Relaxed structures from a DFT study of the etch step *Ga + *NH + HF(g) + HF(g) → *Ga-F + *NH-H + HF(g) (HF splitting its H-F bond over Ga and NH, with a second HF as the proton's relay) on GaN(10-10), with one OH on each top Ga and one H on each top N

They can include metastable forms, forms that only their symmetry keeps from distorting, and reference structures, such as a clean host or a free molecule. Many lattices were held, and may come from another functional. Learned potentials proposed many of the starting structures, and made any amorphous part.

A slab (2 F, 48 Ga, 26 H, 48 N and 12 O atoms), relaxed in r2SCAN+rVV10 with the first 66 atoms held:
136
Lattice="10.8451 0 0 -4.9375 9.0948 0 0 0 27.5" pbc="T T F"
H 3.904 1.335 6
H 6.695 2.85 6.001
H -1.358 4.366 6.001
H 1.434 5.881 6
H 4.227 7.397 6
H -3.826 8.913 6
O 1.875 0.175 6.474
O 4.667 1.692 6.474
O 7.458 3.207 6.474
O -0.595 4.723 6.474
O 2.197 6.238 6.474
O 4.99 7.754 6.474
H 8.355 1.286 7.27
H 0.302 2.801 7.27
H 3.094 4.317 7.27
H 5.886 5.833 7.27
H -2.167 7.349 7.27
H 0.626 8.865 7.27
Ga 1.416 0.73 8.147
Ga 4.208 2.245 8.147
Ga 7 3.761 8.147
Ga -1.053 5.277 8.147
Ga 1.739 6.793 8.147
Ga 4.531 8.308 8.147
N 8.535 0.926 8.213
N 0.482 2.442 8.213
N 3.275 3.957 8.213
N 6.067 5.473 8.213
N -1.986 6.989 8.213
N 0.806 8.505 8.213
Ga 6.812 0.773 9.089
N 3.098 0.956 9.089
Ga -1.241 2.288 9.089
N 5.89 2.471 9.089
Ga 1.551 3.804 9.089
N -2.163 3.987 9.089
Ga 4.343 5.32 9.089
N 0.629 5.503 9.089
Ga -3.71 6.836 9.089
N 3.421 7.019 9.089
Ga -0.918 8.352 9.089
N -4.632 8.535 9.089
Ga 0.002 0.001 10.917
N 7.124 0.199 10.915
Ga 2.794 1.516 10.917
N -0.929 1.715 10.915
Ga 5.586 3.032 10.918
N 1.863 3.231 10.915
Ga -2.467 4.548 10.918
N 4.656 4.747 10.915
Ga 0.325 6.064 10.917
N -3.397 6.262 10.915
Ga 3.117 7.58 10.917
N -0.605 7.778 10.915
Ga 5.424 0.001 11.837
N 1.702 0.199 11.839
Ga 8.216 1.518 11.838
N 4.494 1.715 11.839
Ga 0.163 3.033 11.837
N 7.285 3.231 11.841
Ga 2.955 4.549 11.837
N -0.767 4.746 11.839
Ga 5.747 6.064 11.838
N 2.025 6.262 11.839
Ga -2.306 7.58 11.837
N 4.817 7.778 11.839
Ga 1.397 0.755 13.677
N 8.526 0.957 13.669
Ga 4.19 2.277 13.675
N 0.464 2.469 13.672
Ga 6.983 3.79 13.677
N 3.26 3.987 13.667
Ga -1.071 5.303 13.676
N 6.059 5.508 13.676
Ga 1.723 6.823 13.674
N -2.005 7.016 13.675
Ga 4.517 8.336 13.676
N 0.795 8.535 13.665
Ga 6.825 0.759 14.587
N 3.1 0.954 14.599
Ga -1.235 2.275 14.602
N 5.892 2.47 14.599
Ga 1.562 3.784 14.59
N -2.164 3.992 14.612
Ga 4.353 5.306 14.589
N 0.632 5.499 14.596
Ga -3.7 6.821 14.613
N 3.422 7.02 14.598
Ga -0.904 8.336 14.58
N -4.63 8.534 14.61
Ga 10.833 0.018 16.439
N 7.131 0.201 16.411
Ga 2.788 1.532 16.427
N 9.909 1.716 16.435
Ga 5.583 3.048 16.428
N 1.865 3.227 16.418
Ga -2.471 4.558 16.445
N 4.664 4.743 16.406
Ga 0.334 6.068 16.423
Ga 3.118 7.598 16.43
N -0.589 7.771 16.404
N -3.387 6.264 16.469
N 1.716 0.175 17.308
N 4.517 1.679 17.303
N 7.299 3.209 17.321
N -0.742 4.721 17.318
N 2.055 6.225 17.301
Ga -2.272 7.584 17.33
N 4.833 7.75 17.308
Ga 0.516 9.07 17.34
Ga 8.227 1.488 17.386
Ga 0.188 2.995 17.378
Ga 2.984 4.508 17.363
Ga 5.742 6.034 17.388
H 4.306 2.029 18.246
H 1.858 6.568 18.248
H 1.528 0.496 18.268
H 7.099 3.545 18.271
H -0.911 5.029 18.28
H 4.664 8.062 18.273
O 8.276 0.754 19.048
O 0.357 2.29 19.043
O 3.204 3.794 19.025
O 5.882 5.281 19.043
O 0.687 8.31 19.005
O -1.779 7.198 19.11
H -0.86 7.536 19.269
H 1.096 2.665 19.541
H 3.958 4.227 19.455
H 1.374 8.738 19.537
H 9.027 1.038 19.587
H 5.846 5.968 19.727
H -2.477 7.882 19.829
F 5.473 7.822 20.191
H 6.382 8.188 20.334
F -3.142 8.608 20.381

A slab (2 F, 48 Ga, 26 H, 48 N and 12 O atoms), relaxed in r2SCAN+rVV10 with the first 66 atoms held:
136
Lattice="10.8451 0 0 -4.9375 9.0948 0 0 0 27.5" pbc="T T F"
H 3.904 1.335 6
H 6.695 2.85 6.001
H -1.358 4.366 6.001
H 1.434 5.881 6
H 4.227 7.397 6
H -3.826 8.913 6
O 1.875 0.175 6.474
O 4.667 1.692 6.474
O 7.458 3.207 6.474
O -0.595 4.723 6.474
O 2.197 6.238 6.474
O 4.99 7.754 6.474
H 8.355 1.286 7.27
H 0.302 2.801 7.27
H 3.094 4.317 7.27
H 5.886 5.833 7.27
H -2.167 7.349 7.27
H 0.626 8.865 7.27
Ga 1.416 0.73 8.147
Ga 4.208 2.245 8.147
Ga 7 3.761 8.147
Ga -1.053 5.277 8.147
Ga 1.739 6.793 8.147
Ga 4.531 8.308 8.147
N 8.535 0.926 8.213
N 0.482 2.442 8.213
N 3.275 3.957 8.213
N 6.067 5.473 8.213
N -1.986 6.989 8.213
N 0.806 8.505 8.213
Ga 6.812 0.773 9.089
N 3.098 0.956 9.089
Ga -1.241 2.288 9.089
N 5.89 2.471 9.089
Ga 1.551 3.804 9.089
N -2.163 3.987 9.089
Ga 4.343 5.32 9.089
N 0.629 5.503 9.089
Ga -3.71 6.836 9.089
N 3.421 7.019 9.089
Ga -0.918 8.352 9.089
N -4.632 8.535 9.089
Ga 0.002 0.001 10.917
N 7.124 0.199 10.915
Ga 2.794 1.516 10.917
N -0.929 1.715 10.915
Ga 5.586 3.032 10.918
N 1.863 3.231 10.915
Ga -2.467 4.548 10.918
N 4.656 4.747 10.915
Ga 0.325 6.064 10.917
N -3.397 6.262 10.915
Ga 3.117 7.58 10.917
N -0.605 7.778 10.915
Ga 5.424 0.001 11.837
N 1.702 0.199 11.839
Ga 8.216 1.518 11.838
N 4.494 1.715 11.839
Ga 0.163 3.033 11.837
N 7.285 3.231 11.841
Ga 2.955 4.549 11.837
N -0.767 4.746 11.839
Ga 5.747 6.064 11.838
N 2.025 6.262 11.839
Ga -2.306 7.58 11.837
N 4.817 7.778 11.839
Ga 1.402 0.754 13.682
N 8.52 0.943 13.66
Ga 4.188 2.275 13.679
N 0.472 2.468 13.663
Ga 6.967 3.793 13.668
N 3.271 3.993 13.662
Ga -1.075 5.312 13.667
N 6.061 5.517 13.679
Ga 1.721 6.837 13.667
N -2.004 7.024 13.681
Ga 4.524 8.329 13.678
N 0.77 8.539 13.685
Ga 6.818 0.762 14.588
N 3.093 0.959 14.625
Ga 9.609 2.263 14.565
N 5.886 2.476 14.606
Ga 1.568 3.8 14.568
N 8.683 3.972 14.563
Ga 4.36 5.31 14.604
N 0.627 5.514 14.579
Ga -3.684 6.816 14.634
N 3.421 7.02 14.589
Ga -0.931 8.335 14.635
N -4.62 8.533 14.63
Ga 10.806 0.025 16.443
N 7.123 0.197 16.403
Ga 2.813 1.572 16.443
N 9.893 1.733 16.4
Ga 5.569 3.064 16.439
N 1.873 3.261 16.383
Ga 8.353 4.485 16.38
N 4.675 4.769 16.427
Ga 0.343 6.093 16.396
Ga 3.114 7.595 16.415
N -3.364 6.198 16.451
N -0.649 7.783 16.488
N -0.768 4.74 17.246
N 4.524 1.687 17.33
Ga 0.168 3.056 17.277
N 7.297 3.178 17.314
N 2.046 6.233 17.283
N 4.822 7.746 17.304
Ga 8.223 1.476 17.36
Ga 2.986 4.531 17.355
Ga 0.513 9.073 17.386
N 1.532 0.546 17.468
Ga 5.798 6.06 17.464
Ga -2.113 7.102 17.631
H 1.155 1.235 18.175
H 7.082 3.546 18.248
H -0.875 4.993 18.236
H 1.86 6.609 18.221
H 4.631 8.112 18.245
H -3.128 8.946 18.165
H 4.298 2.007 18.28
F -3.634 7.371 18.767
O 8.466 0.767 19.03
O 0.352 2.492 19.014
O 3.076 3.798 19.02
O 5.751 5.086 19.027
O 1.012 8.346 18.992
O -1.196 6.799 19.216
H -0.271 7.122 19.217
H 1.111 2.917 19.447
H 1.755 8.823 19.396
H 9.127 1.253 19.541
H 3.845 4.165 19.484
H 6.202 5.578 19.723
F 3.147 0.102 19.824
H -1.612 8.244 19.828

A slab (2 F, 48 Ga, 26 H, 48 N and 12 O atoms), relaxed in r2SCAN+rVV10 with the first 66 atoms held:
136
Lattice="10.8451 0 0 -4.9375 9.0948 0 0 0 27.5" pbc="T T F"
H 3.904 1.335 6
H 6.695 2.85 6.001
H -1.358 4.366 6.001
H 1.434 5.881 6
H 4.227 7.397 6
H -3.826 8.913 6
O 1.875 0.175 6.474
O 4.667 1.692 6.474
O 7.458 3.207 6.474
O -0.595 4.723 6.474
O 2.197 6.238 6.474
O 4.99 7.754 6.474
H 8.355 1.286 7.27
H 0.302 2.801 7.27
H 3.094 4.317 7.27
H 5.886 5.833 7.27
H -2.167 7.349 7.27
H 0.626 8.865 7.27
Ga 1.416 0.73 8.147
Ga 4.208 2.245 8.147
Ga 7 3.761 8.147
Ga -1.053 5.277 8.147
Ga 1.739 6.793 8.147
Ga 4.531 8.308 8.147
N 8.535 0.926 8.213
N 0.482 2.442 8.213
N 3.275 3.957 8.213
N 6.067 5.473 8.213
N -1.986 6.989 8.213
N 0.806 8.505 8.213
Ga 6.812 0.773 9.089
N 3.098 0.956 9.089
Ga -1.241 2.288 9.089
N 5.89 2.471 9.089
Ga 1.551 3.804 9.089
N -2.163 3.987 9.089
Ga 4.343 5.32 9.089
N 0.629 5.503 9.089
Ga -3.71 6.836 9.089
N 3.421 7.019 9.089
Ga -0.918 8.352 9.089
N -4.632 8.535 9.089
Ga 0.002 0.001 10.917
N 7.124 0.199 10.915
Ga 2.794 1.516 10.917
N -0.929 1.715 10.915
Ga 5.586 3.032 10.918
N 1.863 3.231 10.915
Ga -2.467 4.548 10.918
N 4.656 4.747 10.915
Ga 0.325 6.064 10.917
N -3.397 6.262 10.915
Ga 3.117 7.58 10.917
N -0.605 7.778 10.915
Ga 5.424 0.001 11.837
N 1.702 0.199 11.839
Ga 8.216 1.518 11.838
N 4.494 1.715 11.839
Ga 0.163 3.033 11.837
N 7.285 3.231 11.841
Ga 2.955 4.549 11.837
N -0.767 4.746 11.839
Ga 5.747 6.064 11.838
N 2.025 6.262 11.839
Ga -2.306 7.58 11.837
N 4.817 7.778 11.839
Ga 1.401 0.755 13.679
N 8.517 0.942 13.659
Ga 4.191 2.274 13.675
N 0.47 2.47 13.665
Ga 6.964 3.795 13.667
N 3.271 3.992 13.661
Ga -1.073 5.314 13.667
N 6.064 5.523 13.689
Ga 1.722 6.839 13.666
N -2.003 7.025 13.685
Ga 4.521 8.328 13.675
N 0.769 8.539 13.686
Ga 6.817 0.759 14.593
N 3.097 0.958 14.611
Ga 9.601 2.271 14.561
N 5.886 2.475 14.606
Ga 1.566 3.805 14.567
N 8.673 3.98 14.561
Ga 4.357 5.311 14.599
N 0.632 5.518 14.57
N 3.421 7.021 14.597
Ga -0.929 8.332 14.644
N -4.621 8.527 14.616
Ga -3.673 6.82 14.653
Ga 10.787 0.031 16.413
N 7.118 0.196 16.414
Ga 2.819 1.576 16.419
N 9.876 1.728 16.387
Ga 5.567 3.052 16.439
N 1.879 3.261 16.382
Ga 8.356 4.489 16.387
N 4.666 4.759 16.424
Ga 0.344 6.08 16.396
Ga 3.11 7.597 16.425
N -3.356 6.223 16.502
N -0.647 7.776 16.497
N -0.752 4.699 17.199
N 4.518 1.68 17.326
Ga 0.169 3.031 17.268
N 7.29 3.184 17.317
N 2.043 6.238 17.295
N 4.834 7.747 17.306
N 1.523 0.546 17.402
Ga 8.217 1.48 17.366
Ga 2.974 4.534 17.363
Ga 5.768 6.041 17.423
Ga 0.508 9.062 17.4
Ga -2.057 7.06 17.687
H -3.161 8.878 18.025
H 1.171 1.198 18.152
H -0.817 5.016 18.185
H 1.832 6.603 18.232
H 4.643 8.114 18.247
H 4.284 2.015 18.27
H 7.088 3.554 18.254
F -3.442 7.555 18.947
O 8.488 0.78 19.032
O 0.352 2.442 19
O 3.124 3.794 19.021
O 5.82 5.188 19.044
O 0.955 8.376 19.033
O -1.084 6.475 19.124
H -0.392 7.117 19.376
H 9.166 1.271 19.518
H 1.084 2.884 19.459
H 3.866 4.198 19.496
H 1.679 8.868 19.45
H 6.298 5.721 19.691
F 3.019 0.241 19.946
H -2.466 8.569 19.929

A slab (2 F, 48 Ga, 26 H, 48 N and 12 O atoms), relaxed in r2SCAN+rVV10 with the first 66 atoms held:
136
Lattice="10.8451 0 0 -4.9375 9.0948 0 0 0 27.5" pbc="T T F"
H 3.904 1.335 6
H 6.695 2.85 6.001
H -1.358 4.366 6.001
H 1.434 5.881 6
H 4.227 7.397 6
H -3.826 8.913 6
O 1.875 0.175 6.474
O 4.667 1.692 6.474
O 7.458 3.207 6.474
O -0.595 4.723 6.474
O 2.197 6.238 6.474
O 4.99 7.754 6.474
H 8.355 1.286 7.27
H 0.302 2.801 7.27
H 3.094 4.317 7.27
H 5.886 5.833 7.27
H -2.167 7.349 7.27
H 0.626 8.865 7.27
Ga 1.416 0.73 8.147
Ga 4.208 2.245 8.147
Ga 7 3.761 8.147
Ga -1.053 5.277 8.147
Ga 1.739 6.793 8.147
Ga 4.531 8.308 8.147
N 8.535 0.926 8.213
N 0.482 2.442 8.213
N 3.275 3.957 8.213
N 6.067 5.473 8.213
N -1.986 6.989 8.213
N 0.806 8.505 8.213
Ga 6.812 0.773 9.089
N 3.098 0.956 9.089
Ga -1.241 2.288 9.089
N 5.89 2.471 9.089
Ga 1.551 3.804 9.089
N -2.163 3.987 9.089
Ga 4.343 5.32 9.089
N 0.629 5.503 9.089
Ga -3.71 6.836 9.089
N 3.421 7.019 9.089
Ga -0.918 8.352 9.089
N -4.632 8.535 9.089
Ga 0.002 0.001 10.917
N 7.124 0.199 10.915
Ga 2.794 1.516 10.917
N -0.929 1.715 10.915
Ga 5.586 3.032 10.918
N 1.863 3.231 10.915
Ga -2.467 4.548 10.918
N 4.656 4.747 10.915
Ga 0.325 6.064 10.917
N -3.397 6.262 10.915
Ga 3.117 7.58 10.917
N -0.605 7.778 10.915
Ga 5.424 0.001 11.837
N 1.702 0.199 11.839
Ga 8.216 1.518 11.838
N 4.494 1.715 11.839
Ga 0.163 3.033 11.837
N 7.285 3.231 11.841
Ga 2.955 4.549 11.837
N -0.767 4.746 11.839
Ga 5.747 6.064 11.838
N 2.025 6.262 11.839
Ga -2.306 7.58 11.837
N 4.817 7.778 11.839
Ga 1.402 0.754 13.679
N 8.516 0.947 13.66
Ga 4.195 2.269 13.676
N 0.469 2.47 13.665
Ga 6.962 3.798 13.668
N 3.277 3.988 13.656
Ga -1.076 5.316 13.666
N 6.066 5.527 13.691
Ga 1.727 6.842 13.662
N -2.003 7.027 13.693
Ga 4.517 8.331 13.673
N 0.769 8.538 13.691
Ga 6.818 0.76 14.597
N 3.101 0.947 14.615
Ga 9.598 2.279 14.565
N 5.888 2.475 14.605
Ga 1.571 3.805 14.555
N 8.666 3.992 14.567
Ga 4.357 5.311 14.596
N 0.64 5.513 14.552
N 3.421 7.023 14.599
N -4.628 8.533 14.608
Ga -3.679 6.832 14.659
Ga -0.92 8.321 14.662
Ga 10.777 0.016 16.407
N 7.117 0.207 16.418
Ga 2.806 1.594 16.409
N 9.881 1.725 16.384
Ga 5.572 3.043 16.441
N 1.885 3.28 16.372
Ga 8.354 4.524 16.393
N 4.667 4.748 16.414
Ga 0.389 6.056 16.377
Ga 3.109 7.608 16.429
N -3.368 6.281 16.527
N -0.601 7.732 16.523
N -0.727 4.701 17.166
N 4.51 1.669 17.322
Ga 0.175 3.029 17.252
N 7.295 3.206 17.316
N 2.063 6.237 17.304
N 4.83 7.745 17.309
N 1.498 0.553 17.38
Ga 8.22 1.495 17.365
Ga 2.985 4.534 17.368
Ga 5.747 6.03 17.417
Ga 0.516 9.054 17.437
Ga -1.997 7.054 17.695
H -2.943 9 17.987
H 1.123 1.18 18.138
H -0.921 4.927 18.162
H 1.836 6.623 18.232
H 4.283 2.024 18.26
H 7.109 3.577 18.256
H 4.651 8.107 18.254
O 8.496 0.789 19.025
O 0.361 2.471 18.995
O 3.13 3.776 19.022
O 5.729 5.214 19.048
O 1.01 8.372 19.047
O -1.994 5.849 19.101
F -1.977 8.398 19.062
H 1.104 2.918 19.431
H 1.785 8.843 19.393
H 9.189 1.254 19.514
H 3.866 4.202 19.489
H 6.228 5.724 19.698
H -3.354 8.151 19.807
H -1.698 6.296 19.902
F -4.27 7.918 19.924

A slab (2 F, 48 Ga, 26 H, 48 N and 12 O atoms), relaxed in r2SCAN+rVV10 with the first 66 atoms held:
136
Lattice="10.8451 0 0 -4.9375 9.0948 0 0 0 27.5" pbc="T T F"
H 3.904 1.335 6
H 6.695 2.85 6.001
H -1.358 4.366 6.001
H 1.434 5.881 6
H 4.227 7.397 6
H -3.826 8.913 6
O 1.875 0.175 6.474
O 4.667 1.692 6.474
O 7.458 3.207 6.474
O -0.595 4.723 6.474
O 2.197 6.238 6.474
O 4.99 7.754 6.474
H 8.355 1.286 7.27
H 0.302 2.801 7.27
H 3.094 4.317 7.27
H 5.886 5.833 7.27
H -2.167 7.349 7.27
H 0.626 8.865 7.27
Ga 1.416 0.73 8.147
Ga 4.208 2.245 8.147
Ga 7 3.761 8.147
Ga -1.053 5.277 8.147
Ga 1.739 6.793 8.147
Ga 4.531 8.308 8.147
N 8.535 0.926 8.213
N 0.482 2.442 8.213
N 3.275 3.957 8.213
N 6.067 5.473 8.213
N -1.986 6.989 8.213
N 0.806 8.505 8.213
Ga 6.812 0.773 9.089
N 3.098 0.956 9.089
Ga -1.241 2.288 9.089
N 5.89 2.471 9.089
Ga 1.551 3.804 9.089
N -2.163 3.987 9.089
Ga 4.343 5.32 9.089
N 0.629 5.503 9.089
Ga -3.71 6.836 9.089
N 3.421 7.019 9.089
Ga -0.918 8.352 9.089
N -4.632 8.535 9.089
Ga 0.002 0.001 10.917
N 7.124 0.199 10.915
Ga 2.794 1.516 10.917
N -0.929 1.715 10.915
Ga 5.586 3.032 10.918
N 1.863 3.231 10.915
Ga -2.467 4.548 10.918
N 4.656 4.747 10.915
Ga 0.325 6.064 10.917
N -3.397 6.262 10.915
Ga 3.117 7.58 10.917
N -0.605 7.778 10.915
Ga 5.424 0.001 11.837
N 1.702 0.199 11.839
Ga 8.216 1.518 11.838
N 4.494 1.715 11.839
Ga 0.163 3.033 11.837
N 7.285 3.231 11.841
Ga 2.955 4.549 11.837
N -0.767 4.746 11.839
Ga 5.747 6.064 11.838
N 2.025 6.262 11.839
Ga -2.306 7.58 11.837
N 4.817 7.778 11.839
Ga 1.397 0.756 13.673
N 8.516 0.954 13.677
Ga 4.19 2.277 13.675
N 0.467 2.471 13.666
Ga 6.981 3.786 13.676
N 3.259 3.988 13.665
Ga -1.069 5.308 13.675
N 6.052 5.502 13.671
Ga 1.721 6.824 13.677
N -2.006 7.018 13.67
Ga 4.513 8.335 13.678
N 0.797 8.539 13.674
Ga 6.823 0.751 14.616
N 3.096 0.958 14.594
Ga -1.233 2.277 14.583
N 5.894 2.464 14.602
Ga 1.559 3.789 14.587
N -2.163 3.99 14.601
Ga 4.347 5.308 14.588
N 0.63 5.504 14.601
Ga 7.139 6.82 14.6
N 3.417 7.026 14.609
Ga -0.91 8.34 14.58
N -4.632 8.534 14.601
Ga -0.001 0.011 16.432
Ga 2.785 1.535 16.423
N -0.924 1.715 16.41
Ga 5.571 3.051 16.424
N 1.858 3.228 16.412
Ga -2.473 4.565 16.428
N 4.648 4.74 16.401
Ga 0.323 6.084 16.431
N 7.446 6.257 16.442
N -0.598 7.781 16.397
N 7.131 0.194 16.48
Ga 3.121 7.582 16.454
N 1.724 0.173 17.295
Ga 8.242 1.523 17.347
N 4.506 1.692 17.298
N 7.295 3.213 17.303
N -0.75 4.722 17.31
N 2.044 6.222 17.31
Ga -2.281 7.562 17.328
N 4.852 7.739 17.301
Ga 0.182 3.008 17.351
Ga 2.975 4.505 17.364
Ga 5.748 6.013 17.379
Ga 0.48 9.07 17.387
H 4.296 2.036 18.243
H 1.519 0.473 18.255
H 7.096 3.552 18.252
H -0.937 5.049 18.263
H 1.906 6.538 18.275
H 4.686 7.991 18.28
O 0.326 2.292 19.029
O 3.143 3.777 19.026
O 5.838 5.205 19.011
O 8.629 1.127 19.12
O -1.914 7.025 19.063
O 0.417 8.428 19.091
H -1.088 7.483 19.349
H 9.517 1.454 19.381
H 3.876 4.211 19.49
H 1.279 8.342 19.531
H 3.372 9.019 19.501
H 1.029 2.699 19.554
F 3.048 8.019 19.628
H 6.101 5.855 19.68
H -3.112 7.421 19.691
F -4.07 7.689 19.883

A slab (2 F, 48 Ga, 26 H, 48 N and 12 O atoms), relaxed in r2SCAN+rVV10 with the first 66 atoms held:
136
Lattice="10.8451 0 0 -4.9375 9.0948 0 0 0 27.5" pbc="T T F"
H 3.904 1.335 6
H 6.695 2.85 6.001
H -1.358 4.366 6.001
H 1.434 5.881 6
H 4.227 7.397 6
H -3.826 8.913 6
O 1.875 0.175 6.474
O 4.667 1.692 6.474
O 7.458 3.207 6.474
O -0.595 4.723 6.474
O 2.197 6.238 6.474
O 4.99 7.754 6.474
H 8.355 1.286 7.27
H 0.302 2.801 7.27
H 3.094 4.317 7.27
H 5.886 5.833 7.27
H -2.167 7.349 7.27
H 0.626 8.865 7.27
Ga 1.416 0.73 8.147
Ga 4.208 2.245 8.147
Ga 7 3.761 8.147
Ga -1.053 5.277 8.147
Ga 1.739 6.793 8.147
Ga 4.531 8.308 8.147
N 8.535 0.926 8.213
N 0.482 2.442 8.213
N 3.275 3.957 8.213
N 6.067 5.473 8.213
N -1.986 6.989 8.213
N 0.806 8.505 8.213
Ga 6.812 0.773 9.089
N 3.098 0.956 9.089
Ga -1.241 2.288 9.089
N 5.89 2.471 9.089
Ga 1.551 3.804 9.089
N -2.163 3.987 9.089
Ga 4.343 5.32 9.089
N 0.629 5.503 9.089
Ga -3.71 6.836 9.089
N 3.421 7.019 9.089
Ga -0.918 8.352 9.089
N -4.632 8.535 9.089
Ga 0.002 0.001 10.917
N 7.124 0.199 10.915
Ga 2.794 1.516 10.917
N -0.929 1.715 10.915
Ga 5.586 3.032 10.918
N 1.863 3.231 10.915
Ga -2.467 4.548 10.918
N 4.656 4.747 10.915
Ga 0.325 6.064 10.917
N -3.397 6.262 10.915
Ga 3.117 7.58 10.917
N -0.605 7.778 10.915
Ga 5.424 0.001 11.837
N 1.702 0.199 11.839
Ga 8.216 1.518 11.838
N 4.494 1.715 11.839
Ga 0.163 3.033 11.837
N 7.285 3.231 11.841
Ga 2.955 4.549 11.837
N -0.767 4.746 11.839
Ga 5.747 6.064 11.838
N 2.025 6.262 11.839
Ga -2.306 7.58 11.837
N 4.817 7.778 11.839
Ga 1.4 0.755 13.676
N 8.525 0.958 13.666
Ga 4.19 2.277 13.676
N 0.468 2.47 13.668
Ga 6.982 3.789 13.678
N 3.257 3.986 13.663
Ga -1.07 5.307 13.678
N 6.054 5.504 13.672
Ga 1.72 6.825 13.674
N -2.005 7.019 13.683
Ga 4.517 8.336 13.674
N 0.788 8.536 13.672
Ga 6.824 0.764 14.581
N 3.102 0.953 14.6
Ga -1.233 2.28 14.59
N 5.889 2.474 14.604
Ga 1.558 3.792 14.587
N -2.164 3.993 14.606
Ga 4.349 5.303 14.586
N 0.628 5.51 14.606
Ga 7.139 6.814 14.612
N 3.421 7.019 14.593
Ga -0.906 8.335 14.601
N -4.629 8.53 14.603
Ga -0.008 0.017 16.428
N 7.14 0.198 16.4
Ga 2.786 1.543 16.423
N -0.927 1.714 16.416
Ga 5.574 3.061 16.436
N 1.865 3.234 16.405
Ga -2.465 4.554 16.444
N 4.648 4.75 16.403
Ga 0.327 6.072 16.442
Ga 3.122 7.59 16.421
N 7.445 6.252 16.463
N -0.596 7.779 16.454
Ga 5.462 0.001 17.333
N 1.716 0.187 17.297
Ga 8.236 1.493 17.346
N 4.509 1.69 17.304
N 7.301 3.197 17.304
N -0.735 4.708 17.306
N 2.051 6.238 17.31
N 4.838 7.751 17.303
Ga 0.193 2.991 17.363
Ga 2.974 4.509 17.366
Ga 5.741 6.022 17.399
Ga -2.308 7.581 17.35
H 1.52 0.54 18.243
H 4.293 2.013 18.256
H 7.167 3.518 18.268
H -0.929 4.955 18.281
H 1.879 6.562 18.268
H 4.636 8.088 18.252
O 8.386 0.767 19.024
O 0.418 2.267 19.018
O 3.13 3.797 19.03
O 5.635 5.337 19.077
O -2.117 7.036 19.1
O 0.964 8.601 19.073
H 1.803 9.038 19.339
H 1.138 2.701 19.498
H 3.872 4.225 19.486
H -2.346 5.816 19.52
H 9.017 1.24 19.583
H 6.471 5.275 19.561
F -2.55 4.801 19.67
H -1.802 7.742 19.704
H -0.137 8.96 19.811
F 3.86 0.097 20.149

A slab (2 F, 48 Ga, 26 H, 48 N and 12 O atoms), relaxed in r2SCAN+rVV10 with the first 66 atoms held:
136
Lattice="10.8451 0 0 -4.9375 9.0948 0 0 0 27.5" pbc="T T F"
H 3.904 1.335 6
H 6.695 2.85 6.001
H -1.358 4.366 6.001
H 1.434 5.881 6
H 4.227 7.397 6
H -3.826 8.913 6
O 1.875 0.175 6.474
O 4.667 1.692 6.474
O 7.458 3.207 6.474
O -0.595 4.723 6.474
O 2.197 6.238 6.474
O 4.99 7.754 6.474
H 8.355 1.286 7.27
H 0.302 2.801 7.27
H 3.094 4.317 7.27
H 5.886 5.833 7.27
H -2.167 7.349 7.27
H 0.626 8.865 7.27
Ga 1.416 0.73 8.147
Ga 4.208 2.245 8.147
Ga 7 3.761 8.147
Ga -1.053 5.277 8.147
Ga 1.739 6.793 8.147
Ga 4.531 8.308 8.147
N 8.535 0.926 8.213
N 0.482 2.442 8.213
N 3.275 3.957 8.213
N 6.067 5.473 8.213
N -1.986 6.989 8.213
N 0.806 8.505 8.213
Ga 6.812 0.773 9.089
N 3.098 0.956 9.089
Ga -1.241 2.288 9.089
N 5.89 2.471 9.089
Ga 1.551 3.804 9.089
N -2.163 3.987 9.089
Ga 4.343 5.32 9.089
N 0.629 5.503 9.089
Ga -3.71 6.836 9.089
N 3.421 7.019 9.089
Ga -0.918 8.352 9.089
N -4.632 8.535 9.089
Ga 0.002 0.001 10.917
N 7.124 0.199 10.915
Ga 2.794 1.516 10.917
N -0.929 1.715 10.915
Ga 5.586 3.032 10.918
N 1.863 3.231 10.915
Ga -2.467 4.548 10.918
N 4.656 4.747 10.915
Ga 0.325 6.064 10.917
N -3.397 6.262 10.915
Ga 3.117 7.58 10.917
N -0.605 7.778 10.915
Ga 5.424 0.001 11.837
N 1.702 0.199 11.839
Ga 8.216 1.518 11.838
N 4.494 1.715 11.839
Ga 0.163 3.033 11.837
N 7.285 3.231 11.841
Ga 2.955 4.549 11.837
N -0.767 4.746 11.839
Ga 5.747 6.064 11.838
N 2.025 6.262 11.839
Ga -2.306 7.58 11.837
N 4.817 7.778 11.839
Ga 1.4 0.757 13.674
N 8.516 0.954 13.672
Ga 4.188 2.274 13.678
N 0.473 2.473 13.664
Ga 6.98 3.788 13.675
N 3.258 3.986 13.668
Ga -1.071 5.307 13.675
N 6.046 5.5 13.664
Ga 1.717 6.824 13.677
N -2 7.02 13.67
Ga 4.512 8.336 13.675
N 0.787 8.537 13.683
Ga 6.822 0.759 14.603
N 3.096 0.955 14.604
Ga -1.229 2.279 14.575
N 5.89 2.47 14.606
Ga 1.561 3.79 14.593
N -2.164 3.987 14.596
Ga 4.348 5.304 14.59
N 0.628 5.506 14.607
Ga 7.138 6.821 14.582
N 3.417 7.022 14.605
Ga -0.916 8.334 14.608
N -4.634 8.535 14.594
Ga 0 0.014 16.423
Ga 2.782 1.526 16.436
N -0.912 1.719 16.395
Ga 5.573 3.058 16.433
N 1.865 3.23 16.421
Ga -2.479 4.567 16.425
N 4.645 4.749 16.414
Ga 0.313 6.077 16.438
N 7.437 6.255 16.396
Ga 3.116 7.584 16.437
N 7.136 0.198 16.457
N -0.613 7.774 16.454
N 1.715 0.16 17.304
Ga 8.259 1.516 17.331
N 4.506 1.699 17.301
N 7.303 3.201 17.305
N -0.755 4.715 17.309
N 2.038 6.235 17.321
N 4.838 7.751 17.308
Ga 0.183 3.011 17.351
Ga 2.973 4.512 17.376
Ga 5.763 6.026 17.363
Ga -2.321 7.533 17.39
Ga 0.488 9.09 17.355
H 1.552 0.497 18.26
H 4.302 2.016 18.258
H 7.092 3.527 18.257
H -0.97 5.059 18.254
H 1.856 6.553 18.279
H 4.666 8.079 18.263
O 0.35 2.282 19.023
O 3.139 3.812 19.045
O 5.924 5.308 19.026
O -2.258 6.648 18.991
O 8.754 1.006 19.054
O 0.664 8.523 19.112
H 9.602 1.437 19.307
H 1.073 2.666 19.539
H 3.877 4.203 19.534
H 6.705 5.691 19.457
H 6.112 0.095 19.623
H -0.612 8.864 19.609
H -2.032 7.273 19.694
F 3.375 0.061 19.809
H 7.678 1.368 19.815
F 6.736 1.583 20.157
